{"compound": "α-GaN", "system": "vacancy–S complex (Va_Ga–S_N), charge +1, spin 3/2, about C3v symmetry, nucleus: Ga with 4 N at 1.94 to 1.98 Å, 4.95 Å from the atom with the most spin", "method": "r2SCAN on HSE06 geometries", "remark": "the ground state is unsure; the isotropic part lacks core polarization; in a test radical the isotropic part was over 25% off the all-electron value", "isotropic hyperfine parameter a(⁶⁹Ga) [MHz]": -3.00, "axial hyperfine coupling constant b of ⁶⁹Ga (with A∥ = a + 2b) [MHz]": 0.18}
{"compound": "the reaction ZrF4* + AlH2* → AlH2F* + ZrF3* on Al-terminated D023-ZrAl3(110)", "method": "RPBE//rev-vdW-DF2", "remark": "this method puts whole depositions too far uphill", "energy change of the surface reaction, each species adsorbed on its own [eV]": 0.29}
{"compound": "solid Hf(C7H13N2)2(NEt2)2 (C7H13N2 has SMILES CN=C(C)C=C(C)[N-]C)", "system": "molecular crystal, sp. gr. P21/c, Z(primitive) = 4, assumed isotypic with the Zr analogue", "method": "rev-vdW-DF2", "density ρ [g/cm^3]": 1.509, "unique-axis lattice constant [angstrom]": 14.211}
{"compound": "WC", "space_group": "P-6m2", "system": "free-standing 0.71 nm thick (0001) film, 5 atomic layers, both faces W-terminated, with 6.8 F atoms/nm² adsorbed in an ordered layer on the top face, 300 K, current along [1-100]", "method": "PBEsol + non-self-consistent spin-orbit coupling on rescaled r2SCAN geometries", "remark": "not checked against measurements", "width-normalized ballistic conductance [G₀/nm]": 5.02, "G_ballistic/A [×10¹⁵ S/m²]": 0.550, "specific ballistic conductance (G/A) divided by its bulk value": 1.85, "(σ/τ)/(σ/τ)_bulk at equal constant τ": 1.44, "ballistic conductance normalized to the clean-film value in the same crystallographic direction": 0.817}
{"compound": "AlV2C", "space_group": "P63/mmc", "system": "B at a vacancy trap on the V sublattice, B at a site neighboring 3 C", "method": "PBEsol on rescaled r2SCAN geometries", "remark": "not checked against measurements", "interstitial B–vacancy binding energy without zero-point correction (positive = attractive) [eV]": 2.19, "trapping energy of interstitial boron at the vacancy (positive if trapping is favourable, including r2SCAN zero-point energy) [eV]": 2.17}
{"compound": "decomposition of SiHCl3* to SiCl3* + H* over Ni/Si-terminated NiSi(111) in the presence of preadsorbed atomic chlorine (6.9 atoms/nm²)", "system": "supercell area of 1.16 nm²", "method": "harmonic transition-state theory on RPBE//rev-vdW-DF2", "remark": "the barrier may be too high, as the path starts above the reactants' lowest state; the layer rearranges into a higher form than its reference, and a lower one may exist; may be too fast, as any rise to the separated fragments isn't counted", "log10 of the reactive uptake coefficient at 300 °C, excluding site blocking by the layer": -23.3}
{"compound": "cubic diamond (C)", "system": "Al-vacancy complex (Va_C–Al_C), spin-polarized, total moment 0 μB at charge state +1 and 1 μB at charge state 0", "method": "DD-r2SCAN", "remark": "such values missed their lab check", "relaxation energy in charge state +1, from the equilibrium geometry of charge state 0 [eV]": 0.18, "dimensionless Huang–Rhys coupling constant S for the defect relaxing in charge state +1 from its charge 0 geometry": 2.5, "effective vibrational energy ħΩ of the charge +1 state along the +1/0 configuration coordinate [meV]": 72, "relaxation energy in charge state 0, from the equilibrium geometry of charge state +1 [eV]": 0.18, "dimensionless Huang–Rhys coupling constant S for the defect relaxing in charge state 0 from its charge +1 geometry": 2.3, "effective vibrational energy ħΩ of the charge 0 state along the +1/0 configuration coordinate [meV]": 77}
{"compound": "zircon-type HfSiO4", "system": "Y–F complex (Y_Hf–F_O), charge -1, spin 1/2, about Cs symmetry, nucleus: O with 1 Si at 1.63 Å and 2 Hf at 2.10 to 2.16 Å, 1.63 Å from the atom with the most spin", "method": "DD-PBE0 on HSE06 geometries", "remark": "this charge is never the stable one", "isotropic hyperfine interaction with the oxygen-17 nucleus [MHz]": -96.8, "anisotropic ¹⁷O hyperfine coupling constant b (A∥ = a + 2b) [MHz]": -10.2, "¹⁷O C_Q [MHz]": -2.52, "net unpaired spin inside the atomic Voronoi polyhedron [electrons]": 0.073}